Compound & Symmetry & Case & Method & Remark & Result \\
\hline
Rb5HBr3F & Cm, No. 8 & using the Cs5HBr3F cell parameters & r²SCAN & - & average nearest-neighbour interatomic distance 3.168 Å; average distance from the Rb site to its first coordination shell 3.392 Å \\
ordered Ge0.5Sn2.5C & R3m, No. 160 & - & r²SCAN & doubtful: two programs disagree under PBEsol & average nearest-neighbour interatomic distance 2.412 Å; unit cell dimension a 3.563 Å; lattice constant c 48.66 Å \\